Simulation summary

Ru2PO5 in I4_1/amd, #141 by PBEsol => atomic volume 11.3 Å³ per atom
Mg2Ir5AlB2 in P4/mbm, #127, Co_Ir center (4-fold site), 1 in 20 by SevenNet-l3i5 (machine-learned potential) => energy of substitution 0.23 eV
In3P2Sb in I-4m2, #119 by GW (G0W0@r2SCAN) => theoretical energy band gap 0.52 eV
Sr2ScBiO6 in R-3, #148 by SevenNet-l3i5+D3(BJ) (machine-learned potential) => atomic volume 14.1 Å³ per atom
Ca9Sn3O2 in P-3m1, #164, Sr_Ca center (14-fold site), 1 in 18 by AK13 => theoretical largest energy gap near the Fermi level 0.667 eV, theoretical E_LUMO − E_HOMO 0.667 eV
Sc3NiAl3Si2 in P-62m, #189 by vdW-DF2 (remark: doubtful: it includes the strain energy of another functional's geometry) => heat of formation -0.63 eV per atom
PtSi2 in Fm-3m, #225, Al_Pt center, 1 in 16 by PBEsol => energy of substitution 2.97 eV
La4Se7S in P1, #1 by PBEsol => atomic volume 24.6 Å³ per atom
cubic TiS2, Y_Ti center, 1 in 16 by HSE06 => theoretical largest energy gap near the Fermi level 0.356 eV, theoretical E_LUMO − E_HOMO 0.000 eV; vs experimental value: undoped TiS2 (C6 (CdI2 type), P-3m1): optical gap = 0.7 eV (298 K, near-stoichiometric, slightly Ti-rich)
RbCuO2(100) in Cmcm, #63, 4.9 Å film by HSE06 => ionization energy 4.19 eV
KLuW2O8 in C2/c by SOGGA => theoretical largest energy gap near the Fermi level 3.581 eV, theoretical E_LUMO − E_HOMO 3.581 eV
TeSe2 in C2/m, sheet, 3 layers by r2SCAN+D3(BJ) => electron affinity χ 4.10 eV